CePt2Sn2 in P4/nmm | r2SCAN | crystal density: 11.3 g cm⁻³
ScGa5 in Cmmm | r2SCAN | crystal density: 6.29 g cm⁻³
Ba4PdAu in C2/c | r²SCAN+rVV10 | crystal density: 5.13 g cm⁻³
PdHg in P2_13 | r2SCAN (remark: elastically unstable) | crystal density: 14.1 g cm⁻³; vs lab value: PdHg (potarite, P4/mmm): density = 15.03 g/cm³ (calculated from X-ray cell)